formula, symmetry, system, method, remark, smallest-magnitude principal value of the ²⁹Si hyperfine tensor [MHz], intermediate-magnitude principal value of the ²⁹Si hyperfine tensor [MHz], silicon-29 hyperfine interaction along the principal axis of strongest coupling [MHz]
β-Si3N4, P63/m, "C on Si's site next to O on N's site, charge 0, spin 1/2, on the N site with 3 Si at a mean 1.73 Å, about Cs symmetry, nucleus: Si with 4 N at 1.72 to 1.77 Å, 2.79 Å from the atom with the most spin, mean of 2 alike", HSE, the isotropic part lacks core polarization, -2.16, -2.93, -6.29
Si, -, "N on a lattice site adjacent to Zn on a lattice site, charge 0, spin 1/2, about Cs symmetry, nucleus: Si with 3 Si at 2.32 to 2.36 Å and 1 Zn at 2.48 Å, with the most spin, mean of 2 alike", HSE, the isotropic part lacks core polarization, -57.0, -58.7, -130